KLaTiO<sub>4</sub> (space group P4/nmm, #129), -0.8% equibiaxial strain in (001)
functional: r2SCAN meta-GGA
strain component in the direction normal to (001): 0.958 %

ordered Mg<sub>0.5</sub>Hg<sub>0.5</sub>S (space group R3m, #160), -3% equibiaxial strain in (0001)
functional: vdW-DF-cx
strain energy per atom: 11.90 meV per atom
mean biaxial stress (tension positive): -2.554 GPa

Sn<sub>3</sub>GeSi<sub>2</sub>N<sub>8</sub> (space group Pm, #6), under uniaxial strain of +1.5% in the [010] direction, other dimensions fixed
functional: PET-OMat-S (machine-learned potential)
strain energy per atom: 2.952 meV per atom
tension-positive uniaxial stress: 4.413 GPa

ordered PbS<sub>0.75</sub>Se<sub>0.25</sub> (space group Cmmm, #65)
functional: DFT (PBE)
ΔE relative to the I4/mmm configuration: -2.217 meV per atom

NiZnSb (space group F-43m), +1% uniaxial strain along [111]
functional: rev-vdW-DF2
DOS near E<sub>F</sub> (about ±0.2 eV): 0.369 states/eV per atom
Fermi-surface average of v<sub>F</sub>: 8.524 10⁵ m/s

GaAl<sub>2</sub>As<sub>3</sub> (space group Imm2, #44)
functional: r2SCAN+rVV10
calculated band gap: 1.71 eV

Cr<sub>2</sub>PtP (space group C2, #5)
functional: DFT (PBE)
maximum site-projected spin moment: 1.920 μ_B

SnSSe (space group Cm)
functional: PBE+D3(BJ)
hole conductivity effective mass (directional harmonic mean): 0.424 mₑ

HfCrC<sub>2</sub> (space group P4/mmm, #123)
functional: PET-OMat-S (machine-learned potential)
remark: not the ground state
bulk modulus: 232 GPa

SrTi<sub>2</sub>SnO<sub>6</sub> (space group Fm-3m, #225)
functional: DFT (PBEsol)
ΔH<sub>f</sub>: -2.80 eV per atom

Na<sub>6</sub>S<sub>5</sub>O (space group P31m, #157)
functional: BLYP
V/N: 23.5 Å³/atom

HfSnO<sub>4</sub> (space group P-4m2, #115)
functional: GW (G0W0@PBE)
calculated band gap: 3.16 eV